DFT results

compound	system	theory	remark	result
a-SiO2 (4.1 OH/nm²)	reaction O-H* + Ir(acac)3 → O-Ir(acac)2* + Hacac (Ir(acac)3 = tris(acetylacetonato)iridium) at a full inhibitor layer of (dimethylamino)trimethylsilane (bound by SiMe3(NMe2) + H* → SiC3H9* + C2H7N; 2.8 per nm²), less one molecule per cell,, 1.45 nm² slab cell, gas phase at 10 Pa	transition-state theory on r2SCAN+rVV10	not checked against measurements; from a constrained structure, not a true saddle; one patch of a glass that a learned potential made; the slab has a lower form; the top may be a constrained point on the way into the layer; with estimated vibrations	Arrhenius activation energy at 250 °C, relative to the adsorbed state 1.46 eV; common logarithm of the forward reaction rate coefficient (per second, from the adsorbed state) at 250 °C -3.5; log10 kr (reverse reaction, kr in s⁻¹) at 250 °C 10.1; log10 of the fraction of impinging molecules that react at 250 °C -16.0
a-HfO2 (6.7 OH/nm²)	reaction O-H* + SiH3Cl → O-SiH3* + HCl, 1.19 nm² slab cell, gas phase at 10 Pa	transition-state theory on optB88-vdW//r2SCAN+rVV10	r2SCAN+rVV10 missed its lab check on sticking probabilities; a lower path may exist; one patch of a glass that a learned potential made; other bonds change too	Arrhenius activation energy at 250 °C, relative to the adsorbed state 0.86 eV; common logarithm of the forward reaction rate coefficient (per second, from the adsorbed state) at 250 °C 4.9; log10 kr (reverse reaction, kr in s⁻¹) at 250 °C 3.8; log10 of the fraction of impinging molecules that react at 250 °C -7.6
bare W(110)	reaction AlCl3 → AlCl2* + Cl* at a full inhibitor layer of aniline (bound by aniline → C6H6N* + ½ H2; 2.7 per nm²), less one molecule per cell,, 1.48 nm² cell, gas at 10 Pa	transition-state theory on optB88-vdW//r2SCAN+rVV10	not checked against measurements; with estimated vibrations	Arrhenius activation energy at 250 °C, relative to the adsorbed state 0.18 eV; common logarithm of the forward reaction rate coefficient (per second, from the adsorbed state) at 250 °C 11.4; log10 kr (reverse reaction, kr in s⁻¹) at 250 °C 12.1; log10 of the forward rate per site in s⁻¹ at 250 °C, ignoring the reverse reaction 4.3
bare TiN(100) surface	reaction [C4H9S]* + Mo(CO)6 → [C4H9S]Mo(CO)5* + CO at a full inhibitor layer of butanethiol (bound by BuSH → C4H9S* + ½ H2; 5.6 per nm²), less one molecule per cell,, 1.78 nm² slab cell, gas phase at 10 Pa	transition-state theory on optB88-vdW//r2SCAN+rVV10	not checked against measurements; an unconfirmed saddle; the reference layer relaxed to a lower form; with estimated vibrations	Arrhenius activation energy at 250 °C, relative to the adsorbed state 2.63 eV; common logarithm of the forward reaction rate coefficient (per second, from the adsorbed state) at 250 °C -14.7; log10 kr (reverse reaction, kr in s⁻¹) at 250 °C 4.1; log10 of the fraction of impinging molecules that react at 250 °C -26.8